Calculated properties

1. 1T-platinum(IV) selenide (space group P-3m1): r²SCAN+rVV10 near-Fermi-level density of states (DOS, window half-width ≈ 0.2 eV) 0.130 states/eV per atom
2. tetragonal PbGa4Zn3Sr2 (space group P-4m2), under uniaxial strain of -0.8% in the [110] direction: DFT-PBEsol near-Fermi-level density of states (DOS, window half-width ≈ 0.2 eV) 0.334 states/eV per atom, strain energy 0.422 meV/atom, uniaxial normal stress (compression negative) -0.675 GPa
3. PtCu6In (space group P-6m2): DFT-PBEsol near-Fermi-level density of states (DOS, window half-width ≈ 0.2 eV) 0.341 states/eV per atom
4. trigonal Ge2Ga2S5 (space group P-3m1), (0001)-plane biaxial strain: -2.4%: TASK near-Fermi-level density of states (DOS, window half-width ≈ 0.2 eV) 0.109 states/eV per atom
5. cubic CuCo4Zr (space group F-43m), ferromagnetic alignment: HSE12s near-Fermi-level density of states (DOS, window half-width ≈ 0.2 eV) 0.299 states/eV per atom, spin polarisation in the vicinity of the Fermi level 16.68 %, maximum local spin moment 2.061 μB
6. tetragonal Pt3Ti5 (space group P4/mmm): DFT-PBEsol near-Fermi-level density of states (DOS, window half-width ≈ 0.2 eV) 1.024 states/eV per atom
7. tetragonal ordered PtNiGe0.5Si0.5 (space group P4mm): DFT (LDA) near-Fermi-level density of states (DOS, window half-width ≈ 0.2 eV) 0.130 states/eV per atom
8. NbCu8 (space group I4/mmm), on the lattice of NbRh8: DFT (LDA) near-Fermi-level density of states (DOS, window half-width ≈ 0.2 eV) 0.734 states/eV per atom
9. triclinic Ni2Cu4Pd (space group P-1): LDA (VWN) near-Fermi-level density of states (DOS, window half-width ≈ 0.2 eV) 0.746 states/eV per atom
10. CsCl-type BiTh: SOGGA11 near-Fermi-level density of states (DOS, window half-width ≈ 0.2 eV) 0.991 states/eV per atom, mean carrier speed at the Fermi energy 3.984 10⁵ m/s, Voigt–Reuss–Hill shear modulus 24.71 GPa, modulus of elasticity (Hill average) 67.32 GPa, C11 97.65 GPa, C12 73.31 GPa
11. tetragonal Cu8Ge (space group I4/mmm): DFT-r2SCAN near-Fermi-level density of states (DOS, window half-width ≈ 0.2 eV) 0.271 states/eV per atom
12. rhombohedral InRu4Nb3 (space group R-3m): optB86b-vdW near-Fermi-level density of states (DOS, window half-width ≈ 0.2 eV) 1.055 states/eV per atom